model native oxide of Cu: Cu₂O(100), bridging OH coverage 5.6 per nm², reaction O-H* + HfCp(NMe2)3 → O-Hf(C5H5)(NMe2)2* + HNMe2 (HfCp(NMe2)3 = (cyclopentadienyl)tris(dimethylamido)hafnium), surface cell area 1.43 nm², p = 10 Pa | transition-state theory on rev-vdW-DF2//r²SCAN+rVV10 (remark: this method missed its lab check on sticking probabilities) | log10 of the site-normalized net reaction rate in s⁻¹ at 150 °C, with competing channels neglected 3.9 | log10 of the site-normalized net reaction rate in s⁻¹ at 250 °C, with competing channels neglected 2.6 | log10 of the site-normalized net reaction rate in s⁻¹ at 350 °C, with competing channels neglected 1.6 | log10 of the site-normalized net reaction rate in s⁻¹ at 450 °C, with competing channels neglected 0.8